Mo2CrS2Se4 (P3m1), -3% equibiaxial strain in (0001) / rVV10 (remark: not the ground state; doubtful: the gap is so narrow that the bands may be crossed or inverted) / computed Eg^dir 0.017 eV
Pt7Al (Fm-3m), on the lattice of Ir7Al / optB86b-vdW (remark: doubtful) / density of states N(E) averaged over approximately EF ± 0.2 eV 1.014 states/eV per atom